{"formula": "CuCoBaP2", "sg": "I-4m2, No. 119", "xc": "SevenNet-l3i5 (machine-learned potential)", "energy of formation [eV/atom]": -0.7}
{"formula": "Ni8VNb3", "sg": "Immm, No. 71", "xc": "DFT-r2SCAN", "energy of formation [eV/atom]": -0.2}